We ran LAK on niobium arsenide [P63/mmc] and found that its density of states within about 0.2 eV of the Fermi level is 0.557 states/eV per atom.
We ran PBE on PtCo3Si4 [Amm2] (+0.5% biaxial strain in the (010) plane) and found that its density of states within about 0.2 eV of the Fermi level is 0.468 states/eV per atom, its spin polarisation near the Fermi level is -35.91 % and its largest spin moment on one atom is 0.592 μB.
When Pb2RuSnO6 [C2/m] is calculated with PBE, the density of states within about 0.2 eV of the Fermi level is 0.444 states/eV per atom, the spin polarisation near the Fermi level is -97.18 % and the largest spin moment on one atom is 1.169 μB.
When NiAg2O2 [R-3m] is calculated with LAK, the density of states within about 0.2 eV of the Fermi level is 0.400 states/eV per atom, the spin polarisation near the Fermi level is 82.97 % and the largest spin moment on one atom is 0.967 μB.